Simulation summary

Mn2Fe2Co (R-3m), (10-11) surface, 8.4 Å thick film by MACE-MPA-0 (machine-learned potential) -> γ_surf 2.91 J/m²
Ta2Ir2AlSb (I-42d), (110) surface, 8.6 Å thick film by DFT-HSE06 (remark: doubtful: it includes the strain energy of another functional's geometry) -> γ_surf 2.45 J/m²
Ta2WMn (Pmma), (001) surface, 8.8 Å thick film by DFT-PBEsol -> γ_surf 3.23 J/m²
Ag4Al5 (P-1), (100) surface, 4.0 Å thick film by DFT-PBEsol -> γ_surf 1.18 J/m²
CsCNSe (Pnma), (010) surface, 12.7 Å thick film by DFT-r2SCAN -> γ_surf 0.12 J/m²
Ag2Nb3Se6Te (Amm2), (010) surface, 15.2 Å thick film by DFT-PBEsol -> γ_surf 0.88 J/m²
Ca2Ni3CuSi2 (P3m1), (11-20) surface, 9.9 Å thick film by HSE12s (remark: doubtful: it includes the strain energy of another functional's geometry) -> γ_surf 1.39 J/m²
Ti2ZnAl3 (Cmmm), (100) surface, 5.8 Å thick film by DFT-r2SCAN -> γ_surf 1.96 J/m²